crystal; symmetry; method; result
KNdTe4; #125; r²SCAN+rVV10; formation energy from the elements -1.14 eV per atom
CoAsP2; #71; r²SCAN; "D_calc 5.34 g/cm3; energy relative to competing phases 46 meV/atom; energy of cohesion 3.98 eV per atom; electronic DOS g(EF) 0.01 per eV per atom"
Be2GaPTe2; #156; r²SCAN; "modulus of elasticity in shear 47 GPa; elastic modulus (E) 114 GPa"
MgSiF6; #149; r²SCAN; "D_calc 3.37 g/cm3; energy relative to competing phases 32 meV/atom; energy of cohesion 5.04 eV per atom"